r²SCAN predicts that BiMg6NSb [F-43m] has an electronic density of states near the Fermi level (within about 0.2 eV) of 0.451 states/eV per atom. rVV10 predicts that Al2GeMn3 [Cmmm] has an electronic density of states near the Fermi level (within about 0.2 eV) of 0.560 states/eV per atom, a spin polarization ratio near the Fermi energy of -39.76 %, a largest on-site spin moment of 2.235 μ_B, a magnetocrystalline anisotropy energy (positive for an easy axis) of -0.096 meV atom⁻¹, a magneto-crystalline anisotropy energy (MAE) per volume (positive values favour an easy axis) of -1.159 MJ/m³ and a μ_orb of the most magnetic element of 0.022 μ_B. LAK predicts that CoGe2Ni3 [P4mm] has an electronic density of states near the Fermi level (within about 0.2 eV) of 0.662 states/eV per atom. HSE predicts that NiAs-type AlAs [P63/mmc] (+2% uniaxial strain along [0001], other dimensions held) has an electronic density of states near the Fermi level (within about 0.2 eV) of 0.171 states/eV per atom, a ⟨vF⟩ of 6.728 10⁵ m/s, an E(ε) − E(0) of 3.736 meV atom⁻¹ and a σ (uniaxial, tension positive) of 3.304 GPa. r2SCAN+rVV10 gives Mn3PdPt2 [P3m1] (remark: not the ground state) an electronic density of states near the Fermi level (within about 0.2 eV) of 0.647 states/eV per atom, a spin polarization ratio near the Fermi energy of -44.01 % and a largest on-site spin moment of 4.085 μ_B. HSE gives Cr2Ge2Sc [I4/mmm] an electronic density of states near the Fermi level (within about 0.2 eV) of 0.256 states/eV per atom and a largest on-site spin moment of 3.585 μ_B. r²SCAN gives Mo3NiRu2 [P-6m2] an electronic density of states near the Fermi level (within about 0.2 eV) of 0.826 states/eV per atom, a Hill-averaged shear modulus GH of 103.4 GPa, a Young's modulus E in the Hill approximation of 275.8 GPa, an elastic stiffness constant C11 of 409.6 GPa, an elastic stiffness constant C12 of 244.1 GPa and an elastic stiffness constant C13 of 171.6 GPa. r²SCAN predicts that C3TaW2Zr [R3m] has an electronic density of states near the Fermi level (within about 0.2 eV) of 0.401 states/eV per atom. LAK gives BiKNb2O6 [I-42m] an electronic density of states near the Fermi level (within about 0.2 eV) of 0.352 states/eV per atom. LDA+SOC predicts that CFe2RuZn [P4/mmm] (at 15 GPa) has an electronic density of states near the Fermi level (within about 0.2 eV) of 0.933 states/eV per atom, a largest on-site spin moment of 1.238 μ_B and a max. abs. orbital moment on a single atom of 0.035 μ_B. LDA predicts that Al4InRhSc [P4/mmm] has an electronic density of states near the Fermi level (within about 0.2 eV) of 0.285 states/eV per atom. r2SCAN+SOC gives CIn2Sc2 [R-3m] an electronic density of states near the Fermi level (within about 0.2 eV) of 0.450 states/eV per atom.